Computed values

Ni6Se (R-3m) / SevenNet-0 (machine-learned potential) / energy of formation 0.1 eV per atom
Li2ScInS4 (P2221) / DFT-r2SCAN / energy of formation -1.5 eV per atom
Ru7Sn3 (C2/m) / DFT-HSE06 / energy of formation 0.1 eV per atom
WGa12 (Im-3) / optB88-vdW (remark: doubtful: it includes the strain energy of another functional's geometry) / energy of formation 0.1 eV per atom
PbCdSn2Se4 (P2) / PET-MAD-S 1.6 (machine-learned potential) / energy of formation -0.5 eV per atom
Pb2CdSnTe4 (Cccm) / DFT-HSE06 (remark: doubtful: it includes the strain energy of another functional's geometry) / energy of formation -0.4 eV per atom
Mg2Ni3B (P4332) / DFT-PBE / energy of formation -0.2 eV per atom
YBiO2Te (P21/m) / optPBE-vdW / energy of formation -2.1 eV per atom
AuCu4In (Cmmm) / PET-OMat-S (machine-learned potential) / energy of formation 0.0 eV per atom
Cd2Hg3Se5 (I-4m2) / DFT-HSE06 (remark: doubtful: it includes the strain energy of another functional's geometry) / energy of formation -0.5 eV per atom
Mg5Ni6Al (Immm) / DFT-PBEsol / energy of formation -0.2 eV per atom
HfTi3SiC2 (Cmcm) / DFT-PBEsol / energy of formation -0.9 eV per atom
NiS2 (nickel disulphide) (P-3m1) / r2SCAN+D3(BJ) / energy of formation -0.4 eV per atom [experiment: NiS2 (Pa-3): formation enthalpy -131.4 kJ/mol (298 K)]
PtPdV6Si4 (Pm) / PET-OMat-S (machine-learned potential) / energy of formation -0.4 eV per atom
CuGa4MnSe8 (R3m) / SOGGA11 (remark: doubtful: it includes the strain energy of another functional's geometry) / energy of formation -0.4 eV per atom
Na3CrCl6 (P-31c) / PET-OMat-S (machine-learned potential) / energy of formation -1.7 eV per atom [experiment: formation enthalpy -415.7 kcal/mol]